DFT results

Calculations on Ca3MgLa2Pt4 in C222, no. 21 with SCAN+rVV10 yield a density of states within about 0.4 eV of the Fermi level of 0.545 states/eV per atom and an energy of mixing from Mg2LaPt2 and Ca2LaPt2 in the I4/mmm structure of 10.20 meV/atom.
Calculations on Pt7Cu5 in C2/m, no. 12 with hybrid DFT (HSE06) yield a density of states within about 0.4 eV of the Fermi level of 0.576 states/eV per atom.
Calculations on CoAlSi in F-43m, no. 216 with HISS yield a density of states within about 0.4 eV of the Fermi level of 0.458 states/eV per atom.
Calculations on Ba3Mn2S6 in Fmmm with DFT (r2SCAN) yield a density of states within about 0.4 eV of the Fermi level of 0.341 states/eV per atom, a spin polarisation near the Fermi level of 72.39 % and a largest spin moment on one atom of 3.828 μB.
With r2SCAN+rVV10, we obtain for a neutral Te vacancy (site 4 of 5) in Mo3VS3Te5 in P1 (24-atom cell) (remark: doubtful: the average over energy may be far from the value at the Fermi level itself, and can even change the other way) a density of states within about 0.4 eV of the Fermi level of 0.245 states/eV per atom.
Calculations on the C_B defect (site 1 of 2) in Ta2CrB6 in P6/mmm, no. 191 (1 out of 24) with BEEF-vdW yield a density of states within about 0.4 eV of the Fermi level of 0.375 states/eV per atom, a spin polarisation near the Fermi level of 20.67 %, a net spin moment of the cell of 8.69 μB and a largest spin moment on one atom of 2.172 μB.
Calculations on the Rh_Al× defect (site 2 of 8) in IrRh2Al8 in P1, no. 1 (supercell size: 33 atoms) with DFT-PBEsol yield a density of states within about 0.4 eV of the Fermi level of 0.324 states/eV per atom.
Calculations on Sr4MoO6 in R-3c, no. 167 with DFT-PBEsol yield a density of states within about 0.4 eV of the Fermi level of 0.313 states/eV per atom, a spin polarisation near the Fermi level of 75.50 % and a largest spin moment on one atom of 1.075 μB.